DFT results

[PBEsol] CsBiF₄ (cesium bismuth fluoride) [R3̄m]: mean atomic volume = 19.6 Å³/atom
[r²SCAN+D3(BJ)] GaInSSe [P3m1], nanosheet, 4L (remark: doubtful): electron affinity (EA) = 5.24 eV
[AM05] C14 Mn₂Zr [P6₃/mmc]: net spin moment = 0.32 μ_B/atom
[TPSS] AlSb [F-43m], (110) surface, 8.7 Å film: electron affinity (EA) = 4.17 eV; vs lab value: electron affinity = 3.65 eV (single crystal, (110) face, photoelectric threshold minus gap)
[PBE] Ga2AlAsSb2 [Imm2], (100) surface, 8.6 Å film: surface energy per unit area = 0.50 J/m²
[PBE] fcc Fe, (001)-oriented surface, 5.2 Å thick (remark: not the ground state): density of electronic states g(E) within roughly 0.2 eV on either side of the Fermi level = 0.951 states/eV per atom, spin polarization around the Fermi energy = -40.81 %, maximum local spin moment = 2.680 Bohr magnetons
[RPBE] rocksalt SeSn, (001)-oriented surface, 12.0 Å thick: theoretical bandgap = 0.79 eV; vs lab value: bulk SeSn (Pnma): band gap = 0.9 eV (indirect)
[PBE] Mg₂O₄Si [P3̄m1], nitrogen incorporated on the oxygen sublattice (N_O) (site 1 of 2), on 1 of 24 sublattice sites: net spin magnetic moment per cell = 1 Bohr magnetons, maximum local spin moment = 0.773 Bohr magnetons
[PET-OMat-S+D3(BJ) (machine-learned potential)] CdZn4Se5 [I-4m2]: formation energy per atom = -0.63 eV atom⁻¹
[r²SCAN] AsIn₃P₂ [P3m1], neutral indium vacancy defect (v_In) (next to 3 As and 1 P), 24-atom host supercell: theoretical largest energy gap near the Fermi level = 0.813 eV, theoretical electronic gap between occupied and empty levels = 0.000 eV
[r²SCAN] Co2NiSi6 [I4/mmm], (100) surface, 3.8 Å film (remark: doubtful: it includes the strain energy of another functional's geometry): surface energy per unit area = 1.72 J/m²
[PBEsol+D3(BJ)] tetragonal AgInSe₂, (110)-oriented surface, 6.6 Å thick: electron affinity (EA) = 4.41 eV
[PBE] CoCuSi₂ (cobalt copper silicide) [Pmn2₁]: density of electronic states g(E) within roughly 0.2 eV on either side of the Fermi level = 0.390 states/eV per atom
[PET-MAD-S 1.6+D3(BJ) (machine-learned potential)] Al₅As₃P₂ [I4̄m2]: formation energy per atom = -0.64 eV atom⁻¹
[PBEsol] InGa₃Al₂N₆ (indium gallium aluminum nitride) [P3m1], neutral indium antisite on the gallium site (In_Ga) (site 1 of 3), 36-site supercell, all Δμ = 0 relative to the elemental phases: formation energy E_f = 1.50 eV
[rVV10] CMo₂N₂Nb [P3m1]: density of electronic states g(E) within roughly 0.4 eV on either side of the Fermi level = 0.309 states/eV per atom
[PBE+D3(BJ)] C₂GeSi₅ [R3m], (112̄0)-oriented surface, 4.9 Å thick: theoretical bandgap = 0.00 eV
[PBE] Cu3Ni3Se5S [P3m1] (remark: doubtful: it includes the strain energy of another functional's geometry): ΔE_mix vs. P3m1 CuNiS₂ and P3m1 CuNiSe₂ = -0.495 meV atom⁻¹
[PET-OMAD-S (machine-learned potential)] Ge5As3 [Pm-3m], neutral As-on-Ge antisite (next to 6 Ge), 32-atom cell, Ge-rich: formation energy E_f = -0.46 eV
[PBE+D3(BJ)] ZrSnS2Se2 [P2/m], P substituting for Se, 25% P: a = 5.644 Å, unit-cell parameter b = 3.703 Å, cell length c = 6.651 Å, ⟨d⟩ from the doped site to its 3 NNs = 2.607 Å, atomic volume change ΔΩ/Ω_0 = -3.392 %
[optB88-vdW] LiGaSe₂ (lithium gallium selenide) [R3m], (112̄0)-oriented surface, 4.1 Å thick (remark: doubtful: it includes the strain energy of another functional's geometry): surface energy per unit area = 0.36 J/m²
[PBEsol] ZrHfC2 [R-3m], (10-10) surface, 5.7 Å film: density of electronic states g(E) within roughly 0.2 eV on either side of the Fermi level = 0.696 states/eV per atom
[PET-OMat-S (machine-learned potential)] Ti2CoNiSi2 [Pmn21], (100) surface, 7.3 Å film: surface energy per unit area = 2.43 J/m²
[PBEsol] O₄SiSn [Cmmm], (010)-oriented surface, 6.4 Å thick: ionisation energy = 7.57 eV